DFT results

Formula  Space group  Theory  Remark  Energy relative to the composition-weighted average of Ba₂TiSnO₆ and Sr₂TiSnO₆ in their Fm-3m forms [meV per atom]
BaSrTiSnO₆  F-43m, No. 216  DFT (LDA)  doubtful: it includes the strain energy of another functional's geometry  5.532